DFT results

1. Si4C2ON2 (space group Pnma, orthorhombic): diffusion Monte Carlo on cohesion (with LDA's fixed nodes) DMC atomization energy per atom 6.19 eV atom⁻¹
2. Cs3CI2 (space group R-3c, rhombohedral): diffusion Monte Carlo on cohesion (with LDA's fixed nodes) DMC atomization energy per atom 3.26 eV atom⁻¹
3. Be7C2N2 (space group Fd-3m, cubic): diffusion Monte Carlo on cohesion (with LDA's fixed nodes) DMC atomization energy per atom 5.03 eV atom⁻¹
4. PI3 (space group P63, hexagonal): diffusion Monte Carlo on cohesion (with LDA's fixed nodes) DMC atomization energy per atom 1.83 eV atom⁻¹